Simulation summary

formula	space group	case	lab value	functional	remark	formation energy [eV per atom]
In3Ga5Se8	-	freestanding sheet	-	DFT (PBEsol)	-	-0.51
ScGe2SbSe5	P3m1, No. 156	-	-	DFT-LDA	doubtful: it includes the strain energy of another functional's geometry	-0.63
Sb4Se3Te3	Pm, No. 6	-	-	PET-MAD-S 1.6 (machine-learned potential)	doubtful: it includes the strain energy of another functional's geometry	-0.17
PtPd2NiGe4	Pm	-	-	DFT (PBE)	doubtful: it includes the strain energy of another functional's geometry	-0.40
Ge3N4	P31c, No. 159	-	Ge3N4 (phase not stated): formation enthalpy = -15.1 kcal/mol (298 K)	DFT (PBEsol)	doubtful	-0.14
CaMg4Hf	P-6m2, No. 187	-	-	TPSS	doubtful: it includes the strain energy of another functional's geometry	0.15
NbW3S4Se4	R3m	sheet, 1 layer	-	PBE+D3(BJ)	-	-0.69
Sr2ZrNbO6	Fm-3m	-	-	MACE-MPA-0 (machine-learned potential)	-	-3.12
YScF6	Fm-3m, No. 225	-	-	DFT (PBEsol)	-	-4.05
2H-PbI2	P-3m1	sheet, 1 layer	-	PBE+D3(BJ)	-	-0.87
γ-GaSe	R3m, No. 160	freestanding sheet, 1 monolayer	-	rev-vdW-DF2	-	-0.52
WMoSi4	C2/m	-	-	DFT-LDA	doubtful: it includes the strain energy of another functional's geometry	-0.51
WMoGe2Si2	C2/m, No. 12	-	-	BLYP	doubtful: it includes the strain energy of another functional's geometry	0.19
beta-quartz GeO2	-	-	GeO2 (amorphous): formation enthalpy = -128.4 kcal/mol, or -1.856 eV/atom (298 K)	SevenNet-l3i5 (machine-learned potential)	-	-1.56
Cu3Al2InO6	C2/m, No. 12	-	-	PBE+D3	doubtful: it includes the strain energy of another functional's geometry	-1.72
Au3CuSn4	C2/m, No. 12	-	-	PBEsol+D3(BJ)	doubtful: it includes the strain energy of another functional's geometry	-0.20
BaSnF4	P4/nmm	-	-	PBE+D3(BJ)	-	-3.16
Pt4Al3Ge	R3	-	-	MACE-MPA-0 (machine-learned potential)	-	-0.84
Al5Sb2As3	Cm, No. 8	-	-	DFT (PBEsol)	-	-0.28
Hf2TaNb2C5	C2/m	-	-	r²SCAN+rVV10	doubtful: it includes the strain energy of another functional's geometry	-0.90
KRbCu2Cl3Br3	Cm, No. 8	-	-	DFT (PBEsol)	-	-1.07
HfPtS2Se2	Pm	sheet, 1 layer	-	rev-vdW-DF2	-	-0.84
Sn2GeSi	P3m1	-	-	PBE+D3	doubtful: it includes the strain energy of another functional's geometry	0.14
CdSnI2Br2	C2/m, No. 12	-	-	DFT-LDA	doubtful: it includes the strain energy of another functional's geometry	-0.93